Calculated properties

formula  symmetry  system  method  result
Cd2HgSSe2  No. 156  (11-20) facet, film thickness 8.5 Å  HSE06  electron affinity χ 4.24 eV
Cs6Li9S2Br13  P1  middle pair  HISS  calculated widest gap in the density of states around EF 4.101 eV; calculated energy gap between occupied and unoccupied states 4.101 eV